DFT results

When Cl substituting for Se (next to 3 Pd) in PtPd2Te4Se2 (space group Cm) (1 in 6) is calculated with r2SCAN, the unit-cell edge length a is 12.71 Å, the b lattice parameter is 3.935 Å, the c lattice constant is 8.844 Å, the mean dopant-site bond length (CN = 3) is 2.641 Å and the per-atom volume change ΔV/V0 is 0.629 %.
We ran r2SCAN+rVV10 on HfPtTe₄ (space group P-3m1) and found that its unit-cell edge length a is 3.989 Å and its c lattice constant is 12.36 Å.
When K₂Li₂Te₄Zr (space group C2) is calculated with r2SCAN, the unit-cell edge length a is 6.580 Å, the b lattice parameter is 14.54 Å and the c lattice constant is 6.567 Å.
When a substitutional As impurity at the O site (4-fold site) in bridgmanite (MgO₃Si) (space group Pnma) (1 of 24 replaced) is calculated with HSE06, the unit-cell edge length a is 4.959 Å, the b lattice parameter is 7.186 Å, the c lattice constant is 4.826 Å, the mean dopant-site bond length (CN = 4) is 2.294 Å and the per-atom volume change ΔV/V0 is 6.402 %.
We ran r2SCAN on Rh substituting for Zn in Cu2ZnGeTe4 (space group I-42m) (1 in 5) and found that its unit-cell edge length a is 6.017 Å, its c lattice constant is 11.96 Å, its mean dopant-site bond length (CN = 4) is 2.550 Å and its per-atom volume change ΔV/V0 is -0.617 %.
We ran r2SCAN on a substitutional Pb impurity at the Sn site in Au₄Ca₃Sn (space group R-3m) (1 of 4 replaced) and found that its unit-cell edge length a is 5.038 Å, its c lattice constant is 24.85 Å, its mean dopant-site bond length (CN = 14) is 3.318 Å and its per-atom volume change ΔV/V0 is 0.770 %.
When Co₇Ni₂ (space group P-31m) is calculated with r2SCAN, the unit-cell edge length a is 4.276 Å, the c lattice constant is 6.067 Å, the density is 9.160 g/cm³, the mean nearest-neighbour distance is 2.462 Å and the shortest nearest-neighbor distance is 2.459 Å.
When a substitutional Zn impurity at the Ag site (next to 11 Ag and 1 As) in Ag₈As (space group I4/mmm) (1 of 24 replaced) is calculated with r2SCAN, the unit-cell edge length a is 8.718 Å, the c lattice constant is 4.110 Å, the mean dopant-site bond length (CN = 12) is 2.877 Å and the per-atom volume change ΔV/V0 is -0.652 %.
When Ti2Cu3Al (space group Cmmm) is calculated with PBEsol, the unit-cell edge length a is 4.126 Å, the b lattice parameter is 12.68 Å, the c lattice constant is 3.115 Å, the density is 6.386 g/cm³, the mean nearest-neighbour distance is 2.543 Å and the shortest nearest-neighbor distance is 2.495 Å.
When a substitutional Cr impurity at the Zn site in TeZn (space group P6₄22) (1 of 12 replaced) is calculated with r2SCAN, the unit-cell edge length a is 4.287 Å, the c lattice constant is 9.779 Å, the mean dopant-site bond length (CN = 4) is 2.751 Å and the per-atom volume change ΔV/V0 is 0.445 %.
We ran r2SCAN on BN₂Sc (space group C2/m) and found that its unit-cell edge length a is 11.15 Å, its b lattice parameter is 2.701 Å, its c lattice constant is 5.480 Å, its density is 3.744 g/cm³, its mean nearest-neighbour distance is 1.646 Å and its β (conventional cell) is 115.8 deg.
When a substitutional Na impurity at the Ti site in 1T-S₂Ti (space group P-3m1) (1 of 9 replaced) is calculated with r2SCAN+D3(BJ), the unit-cell edge length a is 3.444 Å, the c lattice constant is 5.584 Å, the mean dopant-site bond length (CN = 6) is 2.630 Å and the per-atom volume change ΔV/V0 is 0.328 %.
When a substitutional Ca impurity at the Eu site in Bi₂BrEuO₄ (space group P4/mmm) (1 of 4 replaced) is calculated with PBEsol, the unit-cell edge length a is 3.882 Å, the c lattice constant is 9.148 Å, the mean dopant-site bond length (CN = 8) is 2.431 Å and the per-atom volume change ΔV/V0 is -0.535 %.
When GaGe₂Sb (space group I-42d) is calculated with r2SCAN, the unit-cell edge length a is 5.917 Å and the c lattice constant is 11.89 Å.
When AlSnO3 (space group P-31m) is calculated with r2SCAN, the unit-cell edge length a is 4.969 Å and the c lattice constant is 6.458 Å.
When Cr2CoGaO6 (space group R3) is calculated with r2SCAN (remark: doubtful: the cells may be in different spin or electronic states, so their differences needn't come from the stated change), the unit-cell edge length a is 5.001 Å and the c lattice constant is 13.47 Å.